Relaxed structures from a DFT study of a Si dangling bond (backed by two Si and one O) near the interface of HfO2 on Si(001)

They can include metastable forms and reference structures, such as a clean host or a free molecule. Learned potentials proposed many of the starting structures, and made any amorphous part.

A reaction's end (FH4Hf39O90Si104, net moment 1 μB), relaxed in r2SCAN:
238
Lattice="10.8885 0 0 0 10.8885 0 -0.3885 -0.5417 31.6355" pbc="T T T"
O 1.329 9.364 0.21
O 1.108 3.995 0.303
Si 7.646 8.358 0.369
Si 0.143 10.479 0.414
Si 5.391 10.708 0.424
Si 2.367 2.959 0.526
Si 10.875 5.134 0.65
Si 2.415 8.217 0.643
Si 7.494 3.174 0.714
Si 5.87 4.945 0.817
Si 1.221 1.267 1.732
Si 9.329 9.444 1.69
Si 6.561 1.334 1.834
Si 3.975 4.026 1.891
Si 1.18 6.708 1.914
Si 6.738 6.786 1.928
Si 3.953 9.487 1.859
Si 9.314 4.018 1.959
Si 8.028 -0.037 3.103
Si 2.566 -0.028 3.187
Si 10.728 2.581 3.172
Si 2.614 5.405 3.233
Si 5.289 8.109 3.226
Si 10.657 8.107 3.17
Si 5.23 2.628 3.283
Si 8.068 5.45 3.332
Si 1.212 4.003 4.523
Si 1.169 9.478 4.514
Si 6.677 9.502 4.523
Si 3.889 1.286 4.63
Si 9.361 1.275 4.553
Si 6.631 4.036 4.585
Si 3.922 6.77 4.606
Si 9.414 6.792 4.659
Si 5.304 -0.064 5.924
Si 10.717 -0.068 5.919
Si 2.542 2.679 5.948
Si 8.013 2.663 5.914
Si 10.781 5.381 5.93
Si 2.532 8.133 5.915
Si 8.005 8.156 5.94
Si 5.278 5.397 5.954
Si 1.177 1.312 7.281
Si 6.649 1.311 7.296
Si 3.911 4.038 7.317
Si 9.383 4.033 7.263
Si 1.219 6.753 7.314
Si 6.647 6.781 7.283
Si 3.92 9.475 7.269
Si 9.365 9.488 7.319
Si 2.563 -0.04 8.613
Si 10.726 2.684 8.643
Si 8.028 5.414 8.608
Si 5.269 8.119 8.642
Si 8.003 -0.04 8.679
Si 5.286 2.673 8.661
Si 2.57 5.403 8.694
Si 10.724 8.114 8.664
Si 3.895 1.308 10.006
Si 9.374 1.342 10.015
Si 1.188 4.03 10.036
Si 6.67 4.073 9.973
Si 9.364 6.743 10.022
Si 3.947 6.766 10.041
Si 1.224 9.492 9.987
Si 6.61 9.478 10.021
Si -0.118 -0.015 11.338
Si 8.029 2.744 11.345
Si 5.237 -0.044 11.379
Si 2.553 2.665 11.395
Si 5.319 5.389 11.379
Si 10.731 5.401 11.405
Si 2.575 8.145 11.366
Si 7.956 8.079 11.36
Si 6.59 1.423 12.626
Si 9.362 9.49 12.585
Si 3.946 4.027 12.724
Si 1.249 6.767 12.724
Si 1.203 1.318 12.796
Si 9.373 4.055 12.796
Si 6.634 6.723 12.809
Si 3.892 9.481 12.791
Si 7.996 0.042 13.809
Si 10.699 8.149 13.958
Si 5.282 2.694 14.134
Si 2.655 5.411 14.092
Si 5.231 8.083 14.143
Si 2.554 -0.032 14.195
Si -0.117 2.724 14.169
Si 8.006 5.368 14.209
Si 6.691 9.596 15.157
Si 9.247 1.321 15.301
Si 9.476 6.771 15.412
Si 1.129 9.422 15.432
Si 1.318 4.093 15.515
Si 3.97 1.307 15.567
Si 6.602 4.025 15.611
Si 3.929 6.725 15.636
Si 8.126 8.351 16.439
Si 10.339 -0.279 16.561
Si 0.345 5.871 16.713
Si 1.992 7.621 16.66
Si 5.56 -0.008 16.752
Si 7.692 2.296 16.79
Si 2.917 2.968 16.891
Si 5.145 5.211 17.105
O 9.193 9.493 17.205
O 6.647 1.11 17.331
O 6.993 7.661 17.338
O 4.032 4.027 17.57
O 10.595 0.447 18.02
H 8.397 2.841 17.976
O 5.004 9.903 17.968
H 2.174 8.048 18.065
O -0.015 5.43 18.225
O 2.345 2.332 18.283
O 5.728 5.776 18.529
Hf 5.966 8.03 19.026
Hf 9.228 10.26 19.307
O 7.704 9.027 19.406
Hf 0.993 1.426 19.468
O 3.901 7.915 19.581
O 1.666 10.32 19.553
Hf 3.67 10.029 19.714
O 10.577 2.872 19.794
O 8.575 6.189 19.845
O 8.089 0.933 19.872
O 4.333 1.088 19.928
O 5.973 3.046 20.022
Hf 10.108 4.895 19.969
Hf 3.945 3.196 20.218
O 10.103 8.778 20.316
Hf 6.823 4.989 20.431
O 2.478 4.585 20.487
O 5.478 9.752 20.628
O 8.5 3.811 20.652
O 6.507 7.16 20.731
O 10.482 0.41 20.788
Hf 6.254 0.91 20.766
O 2.089 2.001 21.074
O 4.811 5.087 21.053
Hf 3.336 6.646 21.141
Hf 8.365 7.886 21.167
Hf 9.21 2.045 21.382
O 0.341 5.324 21.54
Hf 0.854 9.62 21.491
O 1.52 7.686 21.584
O 2.951 10.109 21.647
O 7.603 9.966 21.893
O 7.306 1.975 22.164
O 4.064 2.906 22.252
Hf 1.649 3.851 22.284
O 4.418 7.7 22.332
O 9.134 6.404 22.415
O 6.899 5.017 22.476
O 5.242 0.51 22.649
O -0.232 2.867 22.569
Hf 3.193 0.915 22.753
Hf 5.68 9.161 22.76
O 3.041 5.453 22.938
O 10.181 8.792 22.865
Hf 0.156 6.813 23.002
Hf 5.037 4.559 23.229
O 7.403 8.017 23.234
O 1.073 -0.194 23.271
O 9.218 0.821 23.404
O 2.032 2.31 23.686
Hf 8.611 9.809 23.718
O 0.854 5.082 24.049
Hf 7.83 6.062 24.013
Hf 0.209 1.526 24.11
Hf 6.773 1.543 24.069
O 1.639 7.773 24.347
O 6.109 3.338 24.371
O 3.297 -0.192 24.503
O 5.708 6.049 24.512
O 6.66 10.412 24.462
O 4.947 8.668 24.748
O 9.926 6.702 24.831
Hf 2.621 6.023 24.937
O 3.677 4.254 25.128
O 8.542 4.472 25.205
Hf 1.667 9.621 25.28
O 5.075 1.458 25.579
O 0.268 2.905 25.573
O 8.875 9.669 25.705
O 0.731 0.444 25.814
O 7.986 1.55 25.755
Hf 10.506 4.844 25.768
O 7.635 7.114 25.824
Hf 4.797 10.369 25.89
Hf 5.654 7.332 26.078
Hf 4.276 3.032 26.519
O 1.394 5.714 26.515
O 3.646 6.898 26.46
Hf 9.404 7.814 26.559
O 0.358 8.736 26.746
Hf 7.77 3.309 26.799
O 3.076 9.553 26.792
O 5.897 4.199 26.925
O 6.226 9.264 27.049
Hf 8.017 -0.094 27.316
Hf 0.486 1.874 27.402
O 9.73 3.411 27.355
O 2.475 2.753 27.463
O 9.842 6.024 27.479
O 4.491 0.419 27.941
O 9.822 0.526 27.883
O 7.095 1.734 28.013
Hf 2.318 6.693 28.091
O 6.108 6.771 28.083
O 8.888 8.922 28.216
O 1.429 0.247 28.549
O 3.666 5.297 28.59
Hf -0.06 9.747 28.691
O 7.789 4.373 28.756
Hf 5.858 4.931 28.835
Hf 3.137 9.979 28.813
O 4.782 3.018 28.934
Hf 10.029 4.669 29.012
O 1.672 8.502 29.012
O 0.456 3.035 29.136
O 1.106 5.45 29.11
O 6.961 -0.411 29.203
O 4.418 8.503 29.239
Hf 6.392 8.518 29.165
Hf 5.65 1.204 29.301
Hf 2.404 3.712 29.351
O 7.463 7.316 30.476
O 10.217 10.239 30.527
O 4.467 -0.02 30.655
O 2.633 2.206 30.698
H 7.343 2.315 30.876
O 5.212 5.024 30.885
H 4.177 5.119 30.861
O 9.759 5.085 30.934
F 2.842 4.887 31.038
O 6.118 9.014 31.578

A reaction's end (FH4Hf39O90Si104, net moment 1 μB), relaxed in r2SCAN:
238
Lattice="10.8885 0 0 0 10.8885 0 -0.3885 -0.5417 31.6355" pbc="T T T"
O 1.342 9.348 0.2
O 1.19 4.143 0.284
Si 7.623 8.397 0.368
Si 0.156 10.476 0.409
Si 5.368 10.727 0.424
Si 2.404 3.067 0.538
Si 10.862 5.18 0.649
Si 7.515 3.064 0.724
Si 5.884 4.802 0.7
Si 2.385 8.227 0.745
H 5.201 6.972 0.925
Si 1.227 1.317 1.682
Si 9.324 9.46 1.697
Si 6.511 6.848 1.78
Si 6.545 1.302 1.878
Si 9.299 4.025 1.931
Si 3.989 4.074 1.929
Si 3.946 9.515 1.891
Si 1.131 6.728 1.98
Si 8.029 -0.041 3.136
Si 2.543 0.018 3.177
Si 10.734 2.615 3.157
Si 10.62 8.142 3.207
Si 5.218 2.635 3.297
Si 2.612 5.444 3.267
Si 7.99 5.457 3.264
Si 5.295 8.185 3.297
Si 9.36 1.31 4.548
Si 1.205 4.026 4.534
Si 1.15 9.521 4.523
Si 3.866 1.307 4.641
Si 6.61 4.058 4.581
Si 3.914 6.819 4.634
Si 9.341 6.794 4.631
Si 6.687 9.539 4.589
Si 5.287 -0.027 5.95
Si 10.701 -0.034 5.932
Si 8.002 2.694 5.91
Si 10.744 5.405 5.914
Si 2.511 8.173 5.929
Si 2.526 2.7 5.964
Si 5.265 5.423 5.963
Si 7.994 8.162 5.971
Si 1.163 1.335 7.298
Si 6.638 1.347 7.307
Si 3.898 4.062 7.324
Si 9.368 4.056 7.268
Si 1.188 6.778 7.307
Si 6.63 6.795 7.305
Si 3.906 9.502 7.286
Si 9.357 9.507 7.329
Si 2.55 -0.017 8.631
Si 8.015 5.43 8.622
Si 7.987 -0.02 8.683
Si 5.275 2.7 8.675
Si 10.709 2.707 8.652
Si 2.547 5.427 8.69
Si 5.251 8.138 8.655
Si 10.712 8.135 8.676
Si 3.883 1.331 10.018
Si 9.359 1.358 10.021
Si 1.174 4.052 10.042
Si 6.659 4.093 9.99
Si 3.927 6.783 10.047
Si 9.35 6.762 10.032
Si 1.213 9.509 10
Si 6.597 9.498 10.029
Si -0.133 0.001 11.346
Si 5.223 -0.028 11.389
Si 2.539 2.685 11.403
Si 8.015 2.757 11.356
Si 5.301 5.407 11.388
Si 10.717 5.418 11.414
Si 7.941 8.096 11.369
Si 2.56 8.159 11.378
Si 6.577 1.436 12.635
Si 9.35 9.503 12.594
Si 3.933 4.042 12.735
Si 1.237 6.779 12.735
Si 1.19 1.333 12.803
Si 9.361 4.068 12.804
Si 6.619 6.739 12.817
Si 3.88 9.494 12.8
Si 7.984 0.054 13.816
Si 10.685 8.158 13.967
Si 5.268 2.705 14.142
Si 2.643 5.424 14.105
Si 2.539 -0.021 14.202
Si -0.13 2.736 14.179
Si 7.992 5.379 14.215
Si 5.216 8.095 14.153
Si 6.68 9.604 15.161
Si 9.235 1.329 15.31
Si 9.465 6.776 15.421
Si 1.117 9.429 15.439
Si 1.307 4.103 15.526
Si 3.959 1.314 15.574
Si 6.591 4.032 15.617
Si 3.918 6.735 15.649
Si 8.109 8.352 16.442
Si 10.323 -0.277 16.565
Si 0.334 5.877 16.728
Si 1.98 7.629 16.671
Si 5.55 -0.004 16.757
Si 7.679 2.303 16.798
Si 2.908 2.974 16.899
Si 5.139 5.215 17.113
O 9.176 9.496 17.206
O 6.633 1.117 17.338
O 6.972 7.659 17.334
O 4.026 4.03 17.579
O 10.58 0.442 18.025
H 8.381 2.847 17.986
O 4.996 9.901 17.966
H 2.161 8.059 18.075
O -0.019 5.43 18.239
O 2.344 2.337 18.295
O 5.728 5.77 18.54
Hf 5.965 8.016 19.038
Hf 9.219 10.247 19.312
O 7.707 8.999 19.406
Hf 0.984 1.414 19.467
O 1.662 10.31 19.542
O 3.899 7.903 19.579
Hf 3.666 10.014 19.706
O 10.563 2.856 19.786
O 8.569 6.167 19.848
O 8.077 0.917 19.881
O 4.319 1.077 19.93
O 5.964 3.03 20.029
Hf 10.106 4.876 19.981
Hf 3.931 3.186 20.206
O 10.105 8.76 20.308
Hf 6.82 4.973 20.445
O 2.472 4.576 20.488
O 5.48 9.742 20.622
O 8.495 3.794 20.662
O 6.509 7.145 20.748
O 10.476 0.395 20.786
Hf 6.238 0.912 20.769
O 2.078 1.987 21.072
O 4.807 5.077 21.055
Hf 3.328 6.633 21.141
Hf 8.375 7.866 21.173
Hf 9.2 2.027 21.384
Hf 0.85 9.599 21.479
O 0.344 5.299 21.552
O 1.514 7.666 21.581
O 2.943 10.088 21.635
O 7.618 9.919 21.884
O 7.298 1.96 22.179
O 4.04 2.9 22.242
Hf 1.661 3.833 22.293
O 4.414 7.687 22.329
O 9.137 6.372 22.418
O 6.894 4.967 22.494
O 5.236 0.49 22.64
O -0.23 2.849 22.558
Hf 3.191 0.889 22.743
Hf 5.692 9.132 22.752
O 3.032 5.457 22.94
O 10.182 8.761 22.858
Hf 0.161 6.789 23.006
Hf 5.012 4.551 23.226
O 7.411 7.986 23.245
O 1.068 -0.221 23.261
O 9.214 0.794 23.394
O 2.035 2.281 23.686
Hf 8.616 9.779 23.715
Hf 7.833 6.031 24.017
Hf 0.201 1.506 24.089
Hf 6.775 1.509 24.088
O 0.866 5.068 24.069
O 1.64 7.754 24.349
O 5.993 3.273 24.401
O 6.663 10.375 24.431
O 3.297 -0.23 24.488
O 5.722 6.017 24.515
O 9.934 6.683 24.842
O 4.957 8.606 24.753
Hf 2.622 6.021 24.968
O 3.664 4.264 25.099
O 8.552 4.444 25.207
Hf 1.65 9.603 25.262
O 0.248 2.889 25.537
O 5.121 1.359 25.583
O 8.852 9.639 25.703
O 0.718 0.427 25.794
O 7.993 1.533 25.757
Hf 10.523 4.834 25.774
O 7.648 7.063 25.843
Hf 4.782 10.295 25.887
Hf 5.673 7.278 26.101
Hf 4.376 3.009 26.414
O 3.666 6.849 26.517
O 1.416 5.695 26.561
Hf 9.404 7.793 26.573
O 0.334 8.746 26.723
Hf 7.8 3.31 26.831
O 3.049 9.513 26.778
O 5.94 4.207 26.889
O 6.228 9.218 27.044
Hf 8.006 -0.11 27.304
O 2.494 2.719 27.339
Hf 0.474 1.851 27.358
O 9.777 3.402 27.352
O 9.888 6.015 27.512
O 4.495 0.344 27.933
O 9.812 0.521 27.866
O 7.092 1.728 28.01
O 6.12 6.751 28.116
Hf 2.351 6.684 28.164
O 8.89 8.921 28.216
O 1.43 0.249 28.546
O 4.72 2.962 28.734
O 7.835 4.343 28.727
O 3.687 5.301 28.723
Hf -0.073 9.745 28.678
Hf 3.116 9.955 28.793
Hf 5.864 4.899 28.866
Hf 10.08 4.638 29.018
O 1.633 8.496 28.987
O 0.519 2.983 29.102
O 6.935 -0.417 29.178
Hf 2.496 3.633 29.158
O 1.19 5.368 29.166
O 4.384 8.479 29.231
Hf 6.367 8.504 29.171
Hf 5.634 1.188 29.27
O 7.485 7.371 30.481
O 10.225 10.226 30.523
O 4.437 0.005 30.659
O 2.775 2.436 30.739
O 5.468 4.729 30.796
H 7.376 2.15 30.898
O 9.769 5.119 30.92
F 2.651 6.942 31.108
O 6.107 9.061 31.556

A reaction's end (FH4Hf39O90Si104, net moment 1 μB), relaxed in HSE06:
238
Lattice="10.8885 0 0 0 10.8885 0 -0.3885 -0.5417 31.6355" pbc="T T T"
O 1.337 9.349 0.242
O 1.107 3.979 0.337
Si 7.646 8.357 0.391
Si 0.153 10.464 0.424
Si 5.402 10.706 0.448
Si 2.367 2.949 0.547
Si 10.877 5.122 0.663
Si 2.42 8.207 0.683
Si 7.494 3.164 0.759
Si 5.873 4.932 0.845
Si 1.22 1.256 1.747
Si 9.333 9.438 1.705
Si 6.562 1.323 1.869
Si 3.972 4.016 1.911
Si 1.176 6.694 1.937
Si 6.736 6.782 1.945
Si 3.958 9.487 1.882
Si 9.317 4.015 1.98
Si 8.033 -0.048 3.122
Si 2.564 -0.034 3.204
Si 10.728 2.571 3.184
Si 5.288 8.101 3.243
Si 10.653 8.097 3.185
Si 5.225 2.619 3.303
Si 2.612 5.394 3.251
Si 8.066 5.445 3.346
Si 1.21 3.99 4.535
Si 1.168 9.466 4.523
Si 6.678 9.492 4.535
Si 3.885 1.277 4.646
Si 9.362 1.266 4.566
Si 6.629 4.028 4.593
Si 3.921 6.761 4.618
Si 9.411 6.784 4.674
Si 5.303 -0.075 5.931
Si 10.716 -0.08 5.927
Si 8.009 2.653 5.919
Si 10.779 5.369 5.936
Si 2.529 8.121 5.922
Si 2.538 2.668 5.959
Si 5.276 5.386 5.961
Si 8.002 8.146 5.951
Si 1.174 1.299 7.286
Si 6.647 1.3 7.299
Si 3.909 4.027 7.321
Si 9.38 4.021 7.265
Si 1.216 6.74 7.317
Si 6.644 6.769 7.288
Si 3.918 9.462 7.271
Si 9.363 9.477 7.323
Si 2.561 -0.055 8.612
Si 10.721 2.67 8.642
Si 8.025 5.4 8.606
Si 5.264 8.106 8.641
Si 7.999 -0.052 8.678
Si 5.283 2.659 8.66
Si 2.567 5.39 8.693
Si 10.721 8.1 8.662
Si 3.892 1.293 10.001
Si 9.37 1.328 10.011
Si 1.184 4.015 10.03
Si 6.667 4.059 9.968
Si 9.36 6.728 10.016
Si 3.944 6.752 10.037
Si 1.22 9.477 9.982
Si 6.606 9.465 10.015
Si -0.124 -0.031 11.329
Si 8.025 2.73 11.336
Si 7.95 8.063 11.348
Si 5.232 -0.06 11.371
Si 2.547 2.647 11.382
Si 5.314 5.374 11.369
Si 10.726 5.385 11.396
Si 2.57 8.13 11.357
Si 6.586 1.408 12.612
Si 9.356 9.472 12.57
Si 3.94 4.008 12.706
Si 1.244 6.75 12.71
Si 1.198 1.301 12.782
Si 9.368 4.04 12.784
Si 6.63 6.708 12.794
Si 3.887 9.465 12.779
Si 7.99 0.023 13.79
Si 10.692 8.131 13.939
Si 5.275 2.678 14.113
Si 2.648 5.391 14.07
Si 5.225 8.064 14.125
Si 2.547 -0.05 14.178
Si -0.122 2.706 14.151
Si 8 5.354 14.191
Si 6.683 9.578 15.139
Si 9.244 1.299 15.279
Si 9.469 6.757 15.392
Si 1.12 9.401 15.41
Si 3.965 1.291 15.541
Si 1.312 4.078 15.491
Si 6.592 4.011 15.585
Si 3.923 6.7 15.607
Si 8.121 8.338 16.421
Si 10.332 10.588 16.547
Si 1.987 7.595 16.625
Si 5.551 -0.022 16.731
Si 0.336 5.851 16.689
Si 7.683 2.279 16.751
Si 2.91 2.951 16.862
Si 5.136 5.19 17.083
O 9.186 9.478 17.189
O 6.64 1.099 17.292
O 6.991 7.66 17.326
O 4.023 4.007 17.536
H 8.387 2.818 17.939
O 10.595 0.417 18.006
H 2.188 8.018 18.028
O 4.999 9.903 17.955
O 2.328 2.303 18.239
O -0.031 5.411 18.196
O 5.72 5.757 18.503
Hf 5.968 8.016 19.016
Hf 9.23 10.24 19.297
O 7.71 9.001 19.406
Hf 0.998 1.408 19.45
O 1.673 10.309 19.545
O 3.904 7.91 19.573
Hf 3.678 10.02 19.712
O 10.582 2.852 19.785
O 8.091 0.905 19.874
O 4.337 1.079 19.937
O 8.583 6.166 19.853
O 5.974 3.028 20.04
Hf 10.114 4.873 19.951
Hf 3.951 3.186 20.233
O 10.1 8.767 20.318
Hf 6.829 4.97 20.435
O 2.487 4.579 20.489
O 8.508 3.791 20.637
O 5.484 9.742 20.621
O 6.511 7.133 20.711
O 10.489 0.395 20.768
Hf 6.257 0.896 20.771
O 2.097 1.999 21.054
O 4.817 5.072 21.053
Hf 3.342 6.635 21.138
Hf 8.364 7.865 21.162
Hf 9.218 2.027 21.369
O 0.337 5.305 21.531
Hf 0.854 9.604 21.483
O 1.521 7.671 21.58
O 2.947 10.1 21.637
O 7.599 9.94 21.898
O 7.323 1.946 22.169
O 4.057 2.898 22.256
Hf 1.647 3.839 22.278
O 4.424 7.689 22.323
O 9.137 6.396 22.42
O 6.904 5.001 22.476
O 5.243 0.498 22.646
O -0.228 2.844 22.56
Hf 3.19 0.899 22.746
Hf 5.685 9.147 22.762
O 3.045 5.447 22.934
O 10.189 8.778 22.864
Hf 0.156 6.798 22.996
Hf 5.039 4.551 23.228
O 7.405 7.997 23.23
O 1.084 -0.207 23.265
O 9.236 0.791 23.402
O 2.03 2.293 23.671
Hf 8.612 9.789 23.714
O 0.86 5.07 24.044
Hf 7.836 6.043 24.017
Hf 0.213 1.509 24.104
Hf 6.766 1.527 24.072
O 1.637 7.756 24.345
O 6.092 3.315 24.361
O 3.308 -0.213 24.495
O 5.724 6.029 24.515
O 6.661 10.396 24.453
O 9.929 6.675 24.831
O 4.959 8.646 24.751
Hf 2.619 6.011 24.931
O 3.682 4.248 25.12
O 8.547 4.45 25.215
Hf 1.674 9.609 25.271
O 5.076 1.438 25.588
O 0.272 2.884 25.571
O 8.871 9.642 25.701
O 0.745 0.431 25.804
O 7.977 1.529 25.756
Hf 10.511 4.823 25.767
O 7.644 7.092 25.825
Hf 4.804 10.347 25.886
Hf 5.664 7.31 26.083
Hf 4.281 3.023 26.507
O 1.401 5.697 26.51
O 3.65 6.876 26.457
Hf 9.416 7.793 26.553
O 0.358 8.73 26.736
Hf 7.785 3.284 26.815
O 3.083 9.538 26.781
O 5.909 4.163 26.934
O 6.228 9.233 27.049
Hf 8.033 -0.12 27.319
Hf 0.501 1.852 27.399
O 9.748 3.396 27.357
O 2.49 2.73 27.465
O 9.857 6.003 27.479
O 4.51 0.379 27.945
O 9.84 0.502 27.879
O 7.125 1.705 28.028
Hf 2.329 6.655 28.087
O 6.107 6.742 28.093
O 8.908 8.904 28.209
O 1.441 0.22 28.545
O 3.679 5.256 28.583
Hf -0.049 9.725 28.689
O 7.798 4.349 28.754
Hf 5.862 4.894 28.843
Hf 3.144 9.951 28.794
O 4.8 2.983 28.944
Hf 10.046 4.647 29.014
O 1.684 8.47 28.991
O 0.471 3.012 29.131
O 1.123 5.415 29.106
O 6.975 -0.444 29.196
Hf 6.394 8.493 29.168
Hf 5.668 1.169 29.3
O 4.427 8.494 29.255
Hf 2.416 3.681 29.359
O 7.458 7.318 30.5
O 10.243 10.21 30.533
O 4.503 -0.019 30.677
O 2.627 2.192 30.723
H 7.342 2.307 30.922
O 5.225 4.982 30.901
H 4.195 5.079 30.875
O 9.78 5.061 30.937
F 2.858 4.864 31.035
O 6.125 9.012 31.616

A reaction's end (FH4Hf39O90Si104, net moment 1 μB), relaxed in HSE06:
238
Lattice="10.8885 0 0 0 10.8885 0 -0.3885 -0.5417 31.6355" pbc="T T T"
O 1.368 9.311 0.201
O 1.144 4.118 0.317
Si 7.615 8.372 0.42
Si 0.186 10.449 0.412
Si 5.348 10.7 0.453
Si 2.364 3.057 0.581
Si 7.418 3.24 0.748
Si 10.847 5.188 0.67
Si 2.392 8.225 0.838
Si 5.772 5.009 0.899
Si 1.213 1.299 1.716
Si 9.322 9.475 1.701
Si 6.512 1.365 1.841
Si 3.913 4.086 2
Si 9.275 4.059 1.962
Si 1.103 6.728 2.025
Si 6.702 6.828 1.996
Si 3.937 9.534 1.957
Si 8.007 0.003 3.106
Si 2.531 0.033 3.23
Si 10.697 2.606 3.163
Si 10.602 8.16 3.235
Si 5.204 2.654 3.319
Si 2.558 5.448 3.335
Si 5.27 8.146 3.303
Si 8.049 5.482 3.364
Si 9.336 1.308 4.565
Si 1.164 4.009 4.566
Si 6.612 4.065 4.611
Si 1.139 9.524 4.555
Si 6.67 9.546 4.558
Si 3.861 1.324 4.677
Si 3.895 6.811 4.675
Si 9.377 6.822 4.712
Si 5.284 -0.03 5.947
Si 10.68 -0.029 5.944
Si 7.993 2.687 5.929
Si 2.51 2.703 5.984
Si 5.255 5.421 5.983
Si 10.748 5.403 5.96
Si 2.502 8.175 5.952
Si 7.977 8.19 5.975
Si 1.148 1.333 7.31
Si 6.631 1.338 7.315
Si 3.888 4.062 7.34
Si 9.355 4.053 7.287
Si 1.194 6.776 7.334
Si 6.622 6.806 7.309
Si 3.902 9.506 7.293
Si 9.342 9.516 7.344
Si 2.542 -0.018 8.624
Si 8.006 5.438 8.617
Si 7.979 -0.015 8.69
Si 5.264 2.692 8.668
Si 10.697 2.705 8.656
Si 2.549 5.428 8.703
Si 5.242 8.14 8.653
Si 10.7 8.133 8.672
Si 3.876 1.325 10.011
Si 9.351 1.359 10.025
Si 1.167 4.049 10.039
Si 6.65 4.093 9.976
Si 3.927 6.784 10.05
Si 9.345 6.759 10.028
Si 1.205 9.505 9.992
Si 6.588 9.497 10.025
Si -0.139 -0.003 11.328
Si 8.008 2.762 11.339
Si 7.935 8.092 11.348
Si 5.214 -0.03 11.374
Si 2.533 2.679 11.384
Si 5.299 5.403 11.371
Si 10.714 5.417 11.399
Si 2.554 8.158 11.363
Si 6.569 1.437 12.612
Si 9.346 9.496 12.569
Si 3.93 4.032 12.708
Si 1.24 6.77 12.719
Si 1.187 1.326 12.782
Si 9.36 4.066 12.786
Si 6.619 6.734 12.795
Si 3.873 9.492 12.784
Si 7.981 0.051 13.775
Si 10.681 8.151 13.928
Si -0.128 2.73 14.149
Si 5.26 2.699 14.112
Si 2.646 5.412 14.072
Si 5.213 8.086 14.122
Si 2.533 -0.024 14.177
Si 7.991 5.378 14.185
Si 6.676 9.604 15.123
Si 9.234 1.32 15.27
Si 9.467 6.775 15.384
Si 1.108 9.419 15.401
Si 3.957 1.309 15.549
Si 1.313 4.097 15.497
Si 6.587 4.027 15.576
Si 3.92 6.717 15.614
Si 8.114 8.357 16.395
Si 10.319 10.603 16.527
Si 1.978 7.615 16.618
Si 5.554 -0.006 16.722
Si 7.676 2.294 16.74
Si 0.332 5.871 16.682
Si 2.918 2.976 16.874
Si 5.149 5.206 17.081
O 9.169 9.499 17.185
O 6.635 1.115 17.303
O 6.987 7.672 17.309
O 4.041 4.021 17.579
H 8.376 2.834 17.932
O 10.589 0.425 17.999
H 2.17 8.046 18.022
O 5.014 9.912 17.958
O -0.03 5.419 18.196
O 2.367 2.348 18.29
O 5.75 5.762 18.509
Hf 5.987 8.009 18.999
Hf 9.221 10.236 19.28
Hf 0.991 1.397 19.423
O 7.722 8.978 19.402
O 1.683 10.311 19.526
O 3.92 7.916 19.558
Hf 3.689 10.013 19.684
O 10.573 2.839 19.78
O 8.582 6.15 19.847
O 8.078 0.895 19.893
O 4.309 1.084 19.944
Hf 10.118 4.858 19.933
O 5.955 3.021 20.042
Hf 3.914 3.191 20.138
O 10.113 8.761 20.288
Hf 6.831 4.973 20.421
O 2.476 4.586 20.461
O 8.5 3.778 20.623
O 5.495 9.766 20.62
O 6.523 7.137 20.726
O 10.489 0.387 20.759
Hf 6.233 0.951 20.76
O 2.072 1.989 21.046
O 4.81 5.086 21.02
Hf 3.33 6.643 21.101
Hf 8.388 7.852 21.155
Hf 9.217 2.021 21.356
O 0.34 5.271 21.527
Hf 0.852 9.591 21.452
O 1.509 7.655 21.551
O 2.941 10.081 21.616
O 7.648 9.858 21.885
O 7.326 1.95 22.191
O 4.005 2.93 22.198
Hf 1.675 3.816 22.259
O 4.427 7.677 22.308
O 9.141 6.349 22.416
O 6.893 4.937 22.485
O 5.248 0.509 22.632
O -0.216 2.825 22.557
Hf 3.203 0.883 22.697
Hf 5.719 9.113 22.717
O 10.192 8.73 22.836
O 3.016 5.492 22.89
Hf 0.159 6.764 22.971
Hf 4.986 4.573 23.154
O 7.417 7.945 23.249
O 1.074 -0.239 23.256
O 9.236 0.764 23.412
O 2.055 2.257 23.671
Hf 8.632 9.749 23.706
Hf 7.847 6 24.012
Hf 0.222 1.49 24.076
Hf 6.783 1.478 24.087
O 0.874 5.056 24.058
O 1.633 7.755 24.322
O 5.847 3.21 24.389
O 6.692 10.352 24.382
O 3.328 -0.251 24.467
O 5.758 5.96 24.529
O 4.996 8.573 24.749
O 9.944 6.634 24.835
Hf 2.6 6.045 24.924
O 3.631 4.293 24.961
Hf 1.682 9.603 25.236
O 8.544 4.397 25.255
O 5.181 1.276 25.589
O 0.285 2.862 25.56
O 8.855 9.596 25.709
O 0.762 0.415 25.782
O 7.983 1.511 25.775
Hf 10.534 4.802 25.771
O 7.679 7.029 25.845
Hf 4.797 10.241 25.885
Hf 5.707 7.242 26.089
Hf 4.41 3.011 26.159
O 1.438 5.681 26.547
O 3.691 6.808 26.484
Hf 9.444 7.763 26.558
O 0.361 8.729 26.703
O 3.076 9.501 26.772
Hf 7.848 3.239 26.897
O 5.903 4.062 26.976
O 6.248 9.17 27.053
Hf 8.043 -0.176 27.339
O 2.689 2.693 27.336
Hf 0.526 1.801 27.358
O 9.809 3.366 27.395
O 9.933 5.976 27.52
O 9.867 0.487 27.852
O 4.544 0.318 27.973
O 7.158 1.647 28.069
Hf 2.41 6.658 28.13
O 6.146 6.667 28.105
O 8.951 8.884 28.213
O 1.481 0.209 28.532
O 3.753 5.267 28.721
Hf -0.022 9.704 28.673
O 7.827 4.292 28.775
Hf 3.164 9.927 28.806
Hf 5.903 4.818 28.894
Hf 10.218 4.623 29.03
O 1.675 8.448 28.968
O 0.638 2.964 29.052
O 4.881 2.964 29.185
Hf 2.616 3.571 29.168
O 1.288 5.335 29.18
O 4.38 8.377 29.191
Hf 6.361 8.43 29.173
O 6.985 10.369 29.217
Hf 5.693 1.114 29.329
O 7.413 7.301 30.532
O 10.289 10.197 30.514
O 4.422 -0.101 30.642
O 2.734 2.412 30.79
H 7.289 2.392 30.914
O 9.812 5.111 30.9
H 4.413 5.783 30.937
O 5.128 5.127 30.951
F 2.783 6.895 31.268
O 6.065 8.999 31.619
